Computed values

compound, space group, system, theory, remark, ¹⁷O A_iso [MHz], anisotropic ¹⁷O hyperfine coupling constant b (A∥ = a + 2b) [MHz], quadrupolar coupling constant χ of oxygen-17 [MHz], Voronoi spin population of the atom [electrons]
monoclinic HfO2, P21/c, "As on Hf's site, charge -2, spin 1/2, about C1 symmetry, nucleus: O with 3 Hf at 2.05 to 2.14 Å, 2.37 Å from the atom with the most spin", PBEsol on HSE06 geometries, this charge is never the stable one, -24.1, -4.96, 0.53, 0.046
alpha-Al2O3, R-3c, "Si on Al's site next to a vacancy of O, charge 0, spin 1/2, about C1 symmetry, nucleus: O with 3 Al at 1.81 to 1.90 Å, 2.2 Å from the atom with the most spin", PBEsol on HSE06 geometries, this charge is never the stable one, -43.6, -6.68, 1.94, 0.046